{"formula": "isolated Ru adatom on Cu(111) under 1.5% biaxial compressive strain", "xc": "PBEsol", "remark": "the same calculation in r2SCAN+rVV10 missed its lab check on metal adatoms", "energy change on adsorbing an isolated atom on the surface (negative if bound) [eV]": -3.854}
{"formula": "individual Sb atom on the (0001) surface of Ru", "xc": "r2SCAN+rVV10", "remark": "not checked against measurements", "energy change on adsorbing an isolated atom on the surface (negative if bound) [eV]": -4.711}
{"formula": "single adatom of Ru on the Mo(110) substrate capped with one pseudomorphic W layer", "xc": "PBEsol", "remark": "the same calculation in r2SCAN+rVV10 missed its lab check on metal adatoms; the added element's arrangement is assumed", "energy change on adsorbing an isolated atom on the surface (negative if bound) [eV]": -7.577}